DFT results

r2SCAN+rVV10 run on hydroxylated monoclinic ZrO₂(1̄11) surface (4.5 bridging OH/nm²), surface O atom (bonded to Zr, and to Zr of the adsorbate; accepting an H bond from O; 0.4 Å above the adsorbate-free surface's top heavy atom) beside the adsorbed product of the step O-Zr(NMe2)3* + O3 → O-Zr(NMe2)2(NMeCH2-OOOH)* (earlier: Zr(NMe2)4 binds at O-H and loses NMe2 as HNMe2), coverage 0.75 × 10¹⁴ cm⁻² (remark: the product may have lower forms) finished: bond length O-Zr = 2.09 Å, bond length O-Zr (to the adsorbate) = 1.91 Å, hydrogen-bond length from H to its acceptor (accepted from O) = 2.02 Å